r²SCAN0 gives 2H delafossite CuAlO₂ a theoretical width of the largest electronic gap close to E_F of 4.536 eV and a theoretical HOMO-LUMO energy gap ΔE_HL of 4.536 eV.
HSE predicts that a neutral Lu vacancy defect (VLu) in Lu₂Ge₂O₇ (space group C2/m) (33-atom host supercell) has a theoretical width of the largest electronic gap close to E_F of 3.272 eV, a theoretical HOMO-LUMO energy gap ΔE_HL of 0.257 eV, a total spin moment m_s of the cell of 3 μB and a maximum atom-resolved spin moment of 0.585 μB.
vdW-DF3-opt1 predicts that Br replacing S (BrS) (next to 2 Cd and 2 Zn) in Cd₃Zn₃S₂Se₄ (space group Pm) (1 of 4 replaced) has a theoretical width of the largest electronic gap close to E_F of 0.397 eV and a theoretical HOMO-LUMO energy gap ΔE_HL of 0.000 eV.
evGW0@r²SCAN predicts that S substituting for Te (site 2 of 7) in Sn3Ge5SeTe7 (space group P1) (1 in 14) (remark: doubtful) has a theoretical width of the largest electronic gap close to E_F of 0.210 eV and a theoretical HOMO-LUMO energy gap ΔE_HL of 0.210 eV.
PBE0@PBE predicts that SnSi₅C₆ (space group Cm) has a theoretical width of the largest electronic gap close to E_F of 3.501 eV and a theoretical HOMO-LUMO energy gap ΔE_HL of 3.501 eV.
LDA predicts that Se replacing Te (SeTe) (site 4 of 4) in Cd₈STe₇ (space group Amm2) (1 of 14 replaced) has a theoretical width of the largest electronic gap close to E_F of 0.350 eV and a theoretical HOMO-LUMO energy gap ΔE_HL of 0.350 eV.
In the lab, undoped Zn2TiO4 (cubic inverse spinel, Fd-3m) shows an optical gap of 3.56 eV (direct Tauc plot, phase assigned within multiphase powder, diffuse reflectance Tauc plot). r²SCAN+rVV10 predicts that a neutral Zn vacancy defect (VZn) in Zn₂TiO₄ (space group Fd3̄m) (28-atom host supercell) has a theoretical width of the largest electronic gap close to E_F of 3.726 eV and a theoretical HOMO-LUMO energy gap ΔE_HL of 0.000 eV.
HISS gives Y₂ScInN₄ (space group C2/m) a theoretical width of the largest electronic gap close to E_F of 2.523 eV and a theoretical HOMO-LUMO energy gap ΔE_HL of 2.523 eV.
SOGGA predicts that Na replacing Rb (NaRb) in RbH₃O₂ (space group Cmc2₁) (1 of 6 replaced) has a theoretical width of the largest electronic gap close to E_F of 4.108 eV and a theoretical HOMO-LUMO energy gap ΔE_HL of 4.108 eV.
HSE predicts that In2GaAl5N8 (space group Cm) has a theoretical width of the largest electronic gap close to E_F of 3.123 eV and a theoretical HOMO-LUMO energy gap ΔE_HL of 3.123 eV.
As measured, SiC (P63mc) has a band gap of 3.2 eV (2H). SCAN0 predicts that 2H-SiC (space group P6₃mc) has a theoretical width of the largest electronic gap close to E_F of 4.137 eV and a theoretical HOMO-LUMO energy gap ΔE_HL of 4.137 eV.
HSE predicts that P replacing O (PO) (4-fold site) in γ-Ba₄Ta₂O₉ (space group P6₃/m) (1 of 18 replaced) has a theoretical width of the largest electronic gap close to E_F of 2.018 eV, a theoretical HOMO-LUMO energy gap ΔE_HL of 1.420 eV and a total spin moment m_s of the cell of 1 μB.